Computed values

r2SCAN gives CaIn2SnO6 (R3) (+1.5% biaxial strain in the (10-10) plane) an atomic volume of 13 Å^3/atom.
LDA gives V4ZnAlN2 (P-6m2) an atomic volume of 11 Å^3/atom.